First-principles data

* wurtzite Al0.67Sc0.33N(0001) capacitor with short-circuited Pt(111) electrodes, 8 cation planes thick, ordered alloy with zigzag chains of the rarer cation, fcc Pt strained to fit the film, single domain, with 1/3 F added for each outermost cation at its top interface, polarized away from the top interface, planes counted from the interface that the polarization points away from: r2SCAN+rVV10 (remark: not checked against measurements; an interface reacted) Fermi-level density of states of cation layer 1 0.019 per eV per cation, Fermi-level density of states of cation layer 2 0.0030 per eV per cation, Fermi-level density of states of cation layer 3 0.00026 per eV per cation, Fermi-level density of states of cation layer 4 9.5e-05 per eV per cation, Fermi-level density of states of cation layer 5 0.00034 per eV per cation, Fermi-level density of states of cation layer 6 0.00075 per eV per cation
* ferroelectric Pca2_1 Hf0.5Zr0.5O2(001) film sandwiched between Ti-terminated TiN(111) electrodes under short-circuit conditions, 8 cation planes thick, ordered alloy, rock-salt TiN strained to fit the film, single domain, polarization counted from cubic fluorite, with Sn in place of all the outermost cations at its top interface, polarized away from the top interface, planes counted from the interface that the polarization points away from: r2SCAN+rVV10 (remark: not checked against measurements; an interface reacted; the film became distorted at an interface) Fermi-level density of states of cation layer 1 0.046 per eV per cation, Fermi-level density of states of cation layer 2 0.0043 per eV per cation, Fermi-level density of states of cation layer 3 0.00050 per eV per cation, Fermi-level density of states of cation layer 4 5.9e-05 per eV per cation, Fermi-level density of states of cation layer 5 0.00018 per eV per cation, Fermi-level density of states of cation layer 6 0.0040 per eV per cation